DFT results

1. HgSnS$_{2}$ (Pm): rVV10 volume per atom 23.6 A^3/atom